DFT results

[rev-vdW-DF2//r2SCAN+rVV10] non-crystalline SiO2 with 4.1 surface OH groups per square nanometer, RuO4 adsorbed on a full inhibitor layer of butyltrihydroxysilane (bound by Si(nBu)(OH)3 + H* → SiC4H11O2* + H2O; 2.8 per nm²), supercell area of 1.45 nm² (remark: not checked against measurements; one patch of a glass that a learned potential made; the slab has a lower form): molecular E_ads, negative for exothermic adsorption = -0.32 eV
[HSE06-D3(BJ)//r2SCAN+rVV10] amorphous Si3N4 with 4.3 NH2 and 4.3 NH per nm², carrying the product of Mo(PhEt)2 → Mo(PhEt)* + PhEt, H2 adsorbed, supercell area of 1.16 nm² (remark: not checked against measurements; one patch of a glass that a learned potential made; the precursor's own reaction is doubtful; the slab has a lower form): molecular E_ads, negative for exothermic adsorption = -0.15 eV
[rev-vdW-DF2//r2SCAN+rVV10] amorphous TiO2 with 4.1 OH per nm², tetrakis(tert-butoxo)hafnium adsorbed, 1.46 nm² cell (remark: not checked against measurements; crowded by its periodic images; one patch of a glass that a learned potential made): molecular E_ads, negative for exothermic adsorption = -2.01 eV
[rev-vdW-DF2//r2SCAN+rVV10] clean W(110), tricarbonyl(trimethylenemethane)ruthenium adsorbed on a full inhibitor layer of acetylacetone (enol) (bound by Hacac → C5H7O2* + ½ H2; 2.7 per nm²), less one molecule per cell,, supercell area of 1.48 nm² (remark: not checked against measurements): molecular E_ads, negative for exothermic adsorption = -4.27 eV
[rev-vdW-DF2//r2SCAN+rVV10] bare Mo(110), TaCl5 adsorbed on a full inhibitor layer of (dimethylamino)trimethylsilane (bound by SiMe3(NMe2) → SiC5H14N* + ½ H2; 2.0 per nm²), 1.54 nm² cell (remark: not checked against measurements): molecular E_ads, negative for exothermic adsorption = -0.80 eV
[r2SCAN+rVV10] clean Ru(0001), (1-ethyl-1,4-cyclohexadiene)(ethylbenzene)ruthenium adsorbed on a full inhibitor layer of butylphosphonic acid (bound by BuPO3H2 → PC4H10O3* + ½ H2; 5.7 per nm²), less one molecule per cell,, supercell area of 1.57 nm² (remark: not checked against measurements; the reference layer relaxed to a lower form): molecular E_ads, negative for exothermic adsorption = -0.78 eV
[rev-vdW-DF2//r2SCAN+rVV10] clean TiN(100), bis(cyclopentadienyl)ruthenium adsorbed on a full inhibitor layer of ethanol (bound by EtOH → C2H5O* + ½ H2; 6.7 per nm²), supercell area of 1.78 nm² (remark: not checked against measurements): molecular E_ads, negative for exothermic adsorption = -0.41 eV
[optB88-vdW//r2SCAN+rVV10] clean Ir(111), aniline adsorbed, supercell area of 1.02 nm² (remark: not checked against measurements): molecular E_ads, negative for exothermic adsorption = -2.13 eV
[r2SCAN+rVV10] non-crystalline Al2O3 with 7.2 surface OH groups per square nanometer, Mo(CO)6 adsorbed on a full inhibitor layer of 2,2,6,6-tetramethyl-3,5-heptanedione (enol) (bound by Hthd + OH* → C11H19O2* + H2O; 1.8 per nm²), supercell area of 1.11 nm² (remark: not checked against measurements; one patch of a glass that a learned potential made; the slab has a lower form): molecular E_ads, negative for exothermic adsorption = -0.40 eV
[HSE06-D3(BJ)//r2SCAN+rVV10] Cl-covered Si0.5Ge0.5(100)-(2×1) in which both atoms of every dimer carry one Cl each, SiH4 adsorbed, supercell area of 1.22 nm² (remark: not checked against measurements; one random arrangement of the alloy): molecular E_ads, negative for exothermic adsorption = -0.18 eV
[r2SCAN+rVV10] non-crystalline HfO2 with 6.7 surface OH groups per square nanometer, ethanol adsorbed, supercell area of 1.19 nm² (remark: not checked against measurements; one patch of a glass that a learned potential made): molecular E_ads, negative for exothermic adsorption = -1.20 eV
[rev-vdW-DF2//r2SCAN+rVV10] clean Cu(111), tetrakis(dimethylamido)hafnium adsorbed on a full inhibitor layer of trichloro(propyl)silane (bound by Si(nPr)Cl3 → SiC3H7Cl2* + Cl*; 2.0 per nm²), less one molecule per cell,, supercell area of 1.48 nm² (remark: not checked against measurements): molecular E_ads, negative for exothermic adsorption = -1.11 eV
[r2SCAN+rVV10] bare cubic TaN(100), distorted, butylphosphonic acid adsorbed, supercell area of 1.54 nm² (remark: not checked against measurements; a structure isn't fully relaxed; the adsorbed molecule has all but reacted; the ideal slab's distortion is peculiar to this cell): molecular E_ads, negative for exothermic adsorption = -2.79 eV